Calculated properties

PBEsol run on LiBiO₃ in R3̄, #148 finished: bulk modulus K = 66 GPa
PBE run on ZrTiSiGe in Pmm2 finished: density of states within about 0.2 eV of the Fermi energy = 0.499 states/eV per atom
LDA run on MnBr₂ in C2/m, #12, (001) plane strained biaxially by +1.6%, remaining dimensions unchanged (remark: doubtful) finished: electron effective mass m* = 2.07 m_0
rev-vdW-DF2 run on TaWTe₄ in P6̄m2, #187 finished: cell volume per atom = 26.5 Å³/atom